Calculated properties

Crystal; System; Method; Remark; ε̄_d(maj) − EV of the V d level in the conduction band, majority spin [eV]; Bottom of the majority-spin vanadium d band within the conduction band above the valence-band edge [eV]; top of the vanadium d level, majority spin, in the conduction band, above the valence band edge [eV]; Filling fraction of the majority-spin V d state in the conduction band [%]; Fraction on V of the V d level in the majority-spin conduction band [%]
V-doped 2H-MoTe2 (P63/mmc, 12.5% of Mo sites substituted, 1.6×10²¹ cm⁻³); ordered uncharged dopants in a bulk layered crystal, r2SCAN+rVV10-optimized lattice of the undoped material, spin-orbit effects ignored; TASK on r2SCAN+rVV10 geometries; "not checked against measurements; its carriers are neither clearly free nor bound; the valence band edge is ill-defined"; 1.28; 0.82; 2.26; 0.0; 38